DFT results

[DFT (r2SCAN)] ZnO(21-30) surface (space group P63mc), ZnO (out of Zn3O3) termination above Zn2O2 (out of Zn3O3) and Zn2O2: E − E_VBM of occupied surface states = 0.64 eV, mean in-plane tensile surface stress = -0.6 N/m
[DFT (r2SCAN)] Ba2La3Si3O12F (space group P63/m), (10-11) surface, ending in half a plane of O over half a plane of La, O, half a plane of O and Si: E − E_VBM of occupied surface states = 0.47 eV, depth of empty surface states below the conduction band minimum = 1.16 eV, mean in-plane tensile surface stress = 0.0 N/m